## CuPt-ordered GaAlAs$_{2}$
r2SCAN+rVV10 results
bulk modulus: 76 GPa

## BiSbO$_{4}$ (P$\bar{1}$)
r²SCAN results
bulk modulus: 131 GPa

## Bi$_{2}$SeS$_{2}$ (R$\bar{3}$m)
r2SCAN+rVV10 results
bulk modulus: 35 GPa

## SrPd2As2 (P4/mmm)
r²SCAN results
bulk modulus: 75 GPa